DFT results

[r2SCAN+rVV10] a free-standing (001) film of 6 cation layers cut from monoclinic (P21/c) ZrO2, 2×1 cell, bare, doped with 2 Lu for Zr and 1 O vacancy per 54 Å² cell, dopants in the middle layers (remark: not checked against measurements; the doped film is only metastable): mean effective coordination number (ECoN) of Lu = 6.4, average nearest-neighbor bond length of Lu = 2.220 Å, average net Bader charge per Lu atom = 2.12 e, minimum Lu–Lu separation = 4.89 Å, distance from the O vacancy to the nearest Lu atom = 2.15 Å, average change in bond vectors far from the dopants = 0.14 Å